Simulation summary

With r2SCAN + harmonic transition-state theory, we obtain for a Si dangling bond (backed by three Si, a centre of the Pb family) near the interface of SiO2 on Si(001) (model 3) (0.9 Å into the Si from interface 1, total charge 0, reaction: Si-H + HF → Si-F + H2) (remark: one path at one site in one model; the products have a lower arrangement; only H's modes are counted; no tunnelling; not checked against measurements) a reverse H/D kinetic isotope effect at 125 °C of 2.1 and a reverse H/D kinetic isotope effect at 400 °C of 2.0.